According to SOGGA, Sc6Ir3RhCu2 (Cm, no. 8) (remark: doubtful: it includes the strain energy of another functional's geometry) has an energy of mixing from Sc3Ir2Cu and Sc3Rh2Cu in the Cmmm structure of -2.788 meV/atom.